1. Ni₃PdO (Pm3̄m): HSE calculated bandgap energy 0.00 eV
2. Sn2SiS4 (P21/m): r²SCAN+rVV10 energy above the convex hull 30 meV per atom, cohesive energy 4.03 eV atom⁻¹, ρ 3.87 g cm⁻³, formation energy with SOC -0.588 eV atom⁻¹; vs experiment: Sn2SiS4 (monoclinic, P21/c): density 3.869 g/cm³ (X-ray density)
3. Sr₂ScSb₂ (Ibam): r²SCAN+rVV10 largest sphere-integrated spin magnetic moment 0.55 Bohr magnetons
4. BiCu₃O₂(SeO₃)₂Cl (Pmmn): r²SCAN+rVV10 electron effective mass m_e* along the a direction 1.8 mₑ, electron effective mass m_e* along the b direction 1.9 mₑ, c-axis electron effective mass 4.0 mₑ